1. periclase (MgO), fluorine-for-oxygen substitution complexed with a nitrogen-for-oxygen substitution, lowest-energy configuration for each charge state: DD-r²SCAN (remark: the supercell may bias an open shell's anisotropy; not checked against measurements) biaxial strain coefficient of the defect formation energy ((001) plane, tensile positive), lowest value over all orientations, charge state +1, Fermi energy at the valence-band edge -81 meV/%, largest (most positive) strain derivative of the formation energy among defect orientations, (001) biaxial tension, charge state +1, Fermi level at the valence band maximum -66 meV/%, lowest slope of formation energy vs. tensile strain among defect orientations, uniaxial stress along [110], charge +1, Fermi level at the valence band maximum -56 meV/%, max. dE_f/dε over orientations (uniaxial stress ∥ [110], tensile ε > 0, q = +1, E_F = E_VBM) -19 meV/%